DFT results

| compound | space group | case | functional | remark | E$_{surf}$ [J/m^2] | experiment |
|---|---|---|---|---|---|---|
| AlAs (aluminum arsenide) | - | (110) facet, slab thickness = 4.0 Å | PET-MAD-S 1.6 (machine-learned potential) | - | 0.67 | - |
| stishovite (SiO2) | P42/mnm | (110) surface, 5.9 Å film | r2SCAN | - | 1.13 | SiO2 (amorphous): mean surface energy = 0.26 J/m² (siloxane (Si-O-Si) surface) |
| Ga$_{2}$AlAs$_{3}$(11$\bar{2}$0) slab | P3m1, #156 | slab thickness = 6.1 Å | SCAN | doubtful: it includes the strain energy of another functional's geometry | 0.81 | - |
| PtAu(10$\bar{1}$0) slab | R$\bar{3}$m, #166 | slab thickness = 6.5 Å | PBE | doubtful: it includes the strain energy of another functional's geometry | 1.20 | - |
| Ru$_{2}$Pt(001) slab | Immm, #71 | slab thickness = 4.1 Å | PBE | doubtful: it includes the strain energy of another functional's geometry | 2.96 | - |
| InGaAsSb(11$\bar{2}$0) slab | R3m, #160 | slab thickness = 8.8 Å | PBEsol+D3(BJ) | doubtful: it includes the strain energy of another functional's geometry | 0.75 | - |
| Si$_{2}$CGe(11$\bar{2}$0) slab | P3m1, #156 | slab thickness = 7.0 Å | PBE | - | 0.35 | - |
| half-Heusler ScNiSb(110) slab | - | slab thickness = 4.3 Å | r2SCAN | - | 1.42 | - |
| orthorhombic nickel germanide(010) slab | - | slab thickness = 7.0 Å | PET-OMat-S (machine-learned potential) | - | 1.36 | - |
| AlBNP(010) slab | Cm, #8 | slab thickness = 6.1 Å | LDA | doubtful: it includes the strain energy of another functional's geometry | 1.06 | - |
| Li (lithium) | Fm$\bar{3}$m, #225 | (001) facet, slab thickness = 10.8 Å | PBEsol | - | 0.51 | - |
| HfTiGe2Si2 | C2 | (100) surface, 8.7 Å film | PBE | doubtful: it includes the strain energy of another functional's geometry | 1.52 | - |
| TaNb$_{2}$CN$_{2}$(010) slab | Imm2, #44 | slab thickness = 4.4 Å | PBE | doubtful: it includes the strain energy of another functional's geometry | 1.24 | - |
| CuPt-ordered GaAs$_{0.5}$Sb$_{0.5}$(11$\bar{2}$0) slab | R3m, #160 | slab thickness = 8.3 Å | PBE+D3(BJ) | doubtful: it includes the strain energy of another functional's geometry | 0.67 | - |
| 2H-gallium phosphide(11$\bar{2}$0) slab | - | slab thickness = 11.6 Å | revPBE | - | 0.55 | GaP (F-43m): surface energy = 0.94 J/m² ((110) face, fracture energy, fracture experiments) |
| Ba$_{3}$Al$_{2}$Si$_{2}$(100) slab | Immm, #71 | slab thickness = 10.6 Å | PBE+D3(BJ) | doubtful: it includes the strain energy of another functional's geometry | 0.97 | - |
| AlB$_{2}$P$_{3}$(11$\bar{2}$0) slab | P3m1, #156 | slab thickness = 5.1 Å | r2SCAN | doubtful: it includes the strain energy of another functional's geometry | 1.18 | - |
| CuPt-ordered Ga$_{0.5}$Al$_{0.5}$As(11$\bar{2}$0) slab | - | slab thickness = 6.1 Å | PET-OMAD-S+D3(BJ) (machine-learned potential) | - | 1.01 | - |
| ordered Hf$_{0.5}$Ti$_{0.5}$N(11$\bar{2}$0) slab | P$\bar{6}$m2, #187 | slab thickness = 6.0 Å | LDA | - | 3.11 | - |
| LiSbTe2 | P-421m | (100) surface, 11.0 Å film | r2SCAN | doubtful: it includes the strain energy of another functional's geometry | 0.26 | - |
| ordered Mg$_{0.5}$Hg$_{0.5}$Se(11$\bar{2}$0) slab | R3m, #160 | slab thickness = 6.4 Å | r²SCAN+D3(BJ) | doubtful: it includes the strain energy of another functional's geometry | 0.49 | - |
| zinc-blende ZnSe | F-43m | (110) surface, 4.1 Å film | PET-OMat-S (machine-learned potential) | - | 0.23 | surface energy = 0.6 J/m² ((110) face, fracture energy, fracture experiments) |
| CdSb (cadmium antimonide) | Pbca, #61 | (100) facet, slab thickness = 12.8 Å | LDA | - | 0.48 | - |
| M-YTaO4 | C2/c | (010) surface, 5.5 Å film | SevenNet-l3i5+D3(BJ) (machine-learned potential) | - | 1.53 | - |